Within r²SCAN+rVV10, tetragonal P42/nmc ZrO2 (σ = 0) is found to have an effective coordination number of Zr of 6.7, a mean bond length of Zr of 2.156 Å, an effective coordination number of O of 3.3 and a mean bond length of O of 2.156 Å.